Task: estimate the LAK + Landauer transport result for the bcc Mo Σ5 (310)[001] symmetrical tilt grain boundary containing Al (substituted for Mo, areal solute concentration 1.27 atoms/nm²) (remark: the same calculation in r2SCAN missed its lab check on pure metals' clean boundaries; may not be converged).
Answer: added area-specific resistance vs. the undoped boundary 0.158 fΩ m², area-specific resistance 0.861 fΩ m², mean probability of electron backscattering at the interface 50.5 % and Landauer conductance per unit area 0.5858 ×10¹⁵ S/m²

Q: What does DFT-r2SCAN give for bismuth on the silicon site in ordered Ge₀.₂₅Si₀.₇₅ (space group P4̄m2, tetragonal) (ordered alloy, 2g site coordinated by 2 Si and 2 Ge, mean distance 2.38 Å) (remark: may be far off, from a poor partition)?
A: The Q_Bader(Bi), q = +1 is -0.07 e.

Q: What does r²SCAN+rVV10 give for one CH4 molecule in porous organosilicate glass (SiCOH) with a CH3:Si ratio of 2:3 (Si₂₇C₁₈O₄₅H₅₄ model) (at one cell's lowest site, centred 2.9 Å from the nearest atom of the undisturbed glass, closest contacts H to H 2.53 Å and H to H 2.56 Å, at rest) (remark: the glass is a bond-switching model)?
A: The highest harmonic eigenfrequency of the guest with the glass immobilised is 3130 cm^-1, the 2nd largest harmonic wavenumber of the guest species with the host immobilized is 3130 cm^-1, the 3rd highest harmonic vibrational wavenumber of the guest in the rigid glass is 3120 cm^-1, the guest harm. vib. freq. (4th highest, glass fixed) is 3000 cm^-1, the guest harm. vib. freq. (5th highest, glass fixed) is 1550 cm^-1 and the guest harm. vib. freq. (6th highest, glass fixed) is 1540 cm^-1.

Q: What does DFT-r2SCAN give for a substitutional scandium dopant in Ru (elemental ruthenium) (space group P6₃/mmc, hexagonal)?
A: The defect relaxation volume (216-site supercell) is 5.2 Å^3, the nearest defect atom–Ru distance is 2.70 Å and the Bader charge on the Sc point-defect atom is 1.50 e.

Task: estimate the DFT-r2SCAN result for a Ga atom (bonded to 4 O; 2.58 Å from the defect) at interstitial H (charge +1; as a hydroxyl; nearest metals In at 2.3 Å, Ga at 2.4 Å, In at 2.5 Å, Ga at 2.6 Å and Ga at 2.9 Å) in amorphous InGaZnO4 (remark: such values missed their lab check; a learned potential made the glass).
Answer: quadrupole interaction constant C_Q of the ⁷¹Ga nucleus -21.9 MHz and quadrupolar asymmetry 0.41

Task: estimate the r²SCAN+rVV10 result for a Si atom (in C2H6FSi; bonded to F and 2 C, and to O of the surface) of reacted SiMe3F (split into C2H6FSi (on Al and O) and CH3 (on Al)) on bare α-Al₂O₃ (0001) substrate (surface concentration Γ = 0.73 nm⁻²) (remark: other products may be lower).
Answer: d_Si-F 1.74 Å, d_Si-C 1.85 Å, Si–O bond length to the surface 1.66 Å and height above the topmost non-hydrogen atom of the adsorbate-free surface 1.9 Å

Q: What does harmonic transition-state theory on r²SCAN+rVV10//rev-vdW-DF2 give for the reaction H2O* + Cl* → HCl* + OH* on Si-terminated CoSi2(111) (remark: the same calculation in rev-vdW-DF2 missed its lab check on barriers; no saddle was found on the path)?
A: The log10 of the reverse rate constant in s⁻¹ at 300 °C, per site at unit coverages is 13.1.

Q: What does DFT (LDA) give for polar orthorhombic (Pca21) ZrO2 with Sr on 6.25% of the cation sites and compensating vacancies on 3.12% of the O sites (stress-free, one quasi-random Zr30Sr2O62 cell, uniform polarization reversal with oxygen crossing the cation planes, through Pbcm) (remark: the same calculation in r2SCAN+rVV10 missed its lab check; real films switch at far lower fields)?
A: The forward-switching intrinsic Ec, from the steepest gradient of the energy–polarization path is 15.9 MV/cm and the backward intrinsic coercive field (maximum-slope estimate from the switching path) is 15.9 MV/cm.

Task: estimate the r²SCAN+rVV10 result for the reaction Y-O-H* + HfCl4 → Y-O-HfCl3* + HCl (next cycle's ligand exchange; following O-H* + YCp3 → O-Y(C5H5)2* + CpH and then O-Y(C5H5)2* + H2O → O-Y(C5H5)(OH)* + CpH and then O-Y(C5H5)(OH)* + H2O → O-Y(OH)2* + CpH; the grafted Y is bonded to three O and one OH of the surface) on alpha-cristobalite SiO₂ (101) surface, single silanol coverage 4.9 /nm² (1.63 nm² slab cell) (remark: a surface group had already gained or lost an atom, unlike in the equation; the starting fragment isn't quite the equation's).
Answer: ΔE_ZPE of adsorption, prior to reaction 0.06 eV and ZPE(separated products) − ZPE(separated reactants) -0.08 eV

Task: estimate the DFT-r2SCAN result for arsenic on the silicon site in β-trisilicon tetranitride (space group P6₃/m, hexagonal) (overall spin moment 1 μB when the defect charge is -2, 0 μB when it is -3) (remark: it has rearranged away from the named sites; one charge is never the lowest (negative U); such energies were too low in their lab check).
Answer: E_abs for electron photoemission to the conduction band from q = -3 (vertical) 1.97 eV and Eem for hole capture at q = -3 (vertical, if radiative) 3.02 eV

Task: estimate the r²SCAN+rVV10 result for the short-circuited Mo(110)/Pca2_1-Hf₀.₅Zr₀.₅O₂(001)/Mo(110) heterostructure (8 cation planes thick, ordered alloy, at -1% biaxial strain, bcc Mo strained to fit the film, abrupt single-domain model, polarization counted from cubic fluorite, planes counted from the interface that the polarization points away from) (remark: not checked against measurements).
Answer: DOS at the Fermi level in cation layer 1 0.076 per eV per cation, DOS at the Fermi level in cation layer 2 0.0049 per eV per cation, DOS at the Fermi level in cation layer 3 0.00022 per eV per cation, DOS at the Fermi level in cation layer 4 1.6e-05 per eV per cation, DOS at the Fermi level in cation layer 5 3.4e-05 per eV per cation and DOS at the Fermi level in cation layer 6 0.00046 per eV per cation

Q: What does rev-vdW-DF2 give for the band of the rock of GeH3 bonded to Ge (2 modes per cell) at the reacting site after the step GeH4(g) + Cl* → GeH3* + HCl(g) (at a surface Ge atom next to Si) on Si(001)-(2×1):Cl surface (lateral cell size 2.4 nm²) (remark: the product may have lower forms)?
A: The intensity-weighted band center in the harmonic approximation is 459 cm^-1.

Q: What does scalar-relativistic ωB97M-V give for the B + Sc system (two neutral atoms in free space) (lowest electronic state found, relative to the separated-atom limit) (remark: not checked against measurements)?
A: The interaction potential at an internuclear distance of 1.4 Å is 2.547 eV, the interaction potential at an internuclear distance of 1.5 Å is 1.251 eV, the interaction potential at an internuclear distance of 1.6 Å is 0.391 eV and the interaction potential at an internuclear distance of 1.8 Å is -0.979 eV.

Q: What does r²SCAN ΔSCF on HSE06 geometries give for the mean line of the regular O atoms inside the amorphous SiO2 in a stack of SiO₂/Si(001) interface at a compressive biaxial strain of 1.5% (remark: one small model of the interface)?
A: The O 1s core-electron binding energy (CEBE) from the Si VBM, anchored to one measured line is 532.74 eV.

Task: estimate the r²SCAN+rVV10 result for the reaction Ru(tmm)(CO)3 → Ru(tmm)(CO)2* + CO* (Ru(tmm)(CO)3 = tricarbonyl(trimethylenemethane)ruthenium) at a full inhibitor layer of trimethoxy(propyl)silane (bound by Si(nPr)(OMe)3 → SiC5H13O2* + CH2O* + ½ H2; 2.0 per nm²) on pristine W(110) (lateral cell area: 1.48 nm²) (remark: not checked against measurements; other bonds change too; the inhibitors move aside, over an unknown barrier; the top may be a constrained point on the way into the layer).
Answer: ETS relative to the separated reactants 1.09 eV and ΔETS = ETS(with inhibitor) − ETS(without inhibitor), best site on each surface 6.82 eV

Task: estimate the ωB97X-D3(BJ) result for the transition state of the gas-phase reaction Hf(N(CH3)2)3Cp + C6H5OH → Hf(OC6H5)(N(CH3)2)3 + CpH (singlet path; second reactant: a molecular model of a phenolic hydroxyl; surface modeled: an oxidised carbon mask, or a resist).
Answer: length of the breaking Hf–C bond 2.64 Å, Hf-C Mayer bond order (breaking bond) 0.77, length of the breaking H–O bond 1.33 Å, H-O Mayer bond order (breaking bond) 0.29, length of the developing hafnium–oxygen bond 2.18 Å and Hf–O Mayer bond order (forming bond) 0.48

Task: estimate the r²SCAN+rVV10 result for m-phase ZrO₂ (P21/c) with a cerium content of 3.12% of all cations (unstressed, disorder represented by a single Zr₃₁CeO₆₄ quasirandom cell) (remark: not checked against measurements).
Answer: isotropic aggregate bulk modulus, (KV + KR)/2 163 GPa and polycrystalline shear modulus in the Hill approximation 91 GPa

Q: What does HSE06 on r²SCAN geometries give for an O atom (bonded to 2 In, 1 Ga and 1 Zn at 1.89 to 2.37 Å) in amorphous In-Ga-Zn oxide (In:Ga:Zn = 1:1:4) (defect-free, quenched sample 3) (remark: such values missed their lab check; a learned potential made the glass)?
A: The ¹⁷O C_Q is -1.69 MHz.

Q: What does r²SCAN+rVV10 give for (CO)_Se in free-standing monolayer InSe (remark: the same atoms are lower as another defect; a lower bound, as the guest's own compounds aren't counted; not checked against measurements)?
A: The formation energy of the neutral defect under In-rich conditions, with C from graphite and O from O₂ gas is 0.67 eV and the formation energy of the neutral defect under Se-rich conditions, with C from graphite and O from O₂ gas is 1.87 eV.

Task: estimate the r²SCAN-D4//ωB97X-D3(BJ) result for the electron-induced ion-pair dissociation of gaseous Mo(CO)₅(N₂) into CO⁺ and Mo(CO)₄(N₂)⁻ (remark: not checked against measurements).
Answer: 0 K thermochemical threshold energy 13.53 eV

Task: estimate the HSE06 ΔSCF on r²SCAN+rVV10 geometries result for a surface Hf atom (bonded to 6 O, and to F of the adsorbate; 1.2 Å below the adsorbate-free surface's top heavy atom) beside reacted hexafluoroacetylacetone (enol) (split into C5HF6O2 (on Hf) and H (on O)) on bare (1̄11) surface of monoclinic HfO₂ (surface concentration Γ = 0.76 nm⁻²) (remark: its lab check passed, but had no case like this; its calibration, in a metal, may not carry over; other products may be lower; less sure for a transition metal in a compound).
Answer: BE(Hf 4f7/2) relative to E_vac of the surface prior to adsorption (single-line experimental calibration) 21.85 eV

Q: What does LAK give for interstitial C in a stack of amorphous HfO2 between TiN(001) electrodes with 5.2 more O per nm² (in the electrode's outer plane at interface 1, 8.6×10¹³ per cm²) (remark: one site in one model; includes another atom's leaving its site; includes a wider rearrangement of the stack; not checked against measurements)?
A: The formation energy at the electrode's Fermi level (against graphite) is 2.27 eV.

Q: What does r²SCAN + T-matrix and Boltzmann transport give for silicon on the arsenic site in cubic gallium monoarsenide (charge state -1, free-carrier scattering neglected, defect concentration 1 × 10²⁰ cm⁻³) (remark: this method missed its lab check on dopants that give free carriers)?
A: The average inverse relaxation time for phonon-defect scattering at 0.5 THz (mass term only) is 0.0048 ns⁻¹, the average inverse relaxation time for phonon-defect scattering at 1 THz (mass term only) is 0.083 ns⁻¹, the average inverse relaxation time for phonon-defect scattering at 1.5 THz (mass term only) is 0.51 ns⁻¹, the average inverse relaxation time for phonon-defect scattering at 2 THz (mass term only) is 2.8 ns⁻¹, the average inverse relaxation time for phonon-defect scattering at 3 THz (mass term only) is 12 ns⁻¹ and the average inverse relaxation time for phonon-defect scattering at 4 THz (mass term only) is 3.9 ns⁻¹.

Task: estimate the DFT-r2SCAN result for wurtzite-structure AlN containing 16.7 at.% beryllium and 16.7 at.% titanium relative to total cations (unstressed, disorder represented by a single Al₃₂Be₈Ti₈N₄₈ quasirandom cell).
Answer: κ⊥ (static, perpendicular to c, fixed strain) 10.32 and ε∥(0) for E ∥ c at fixed strain 13.96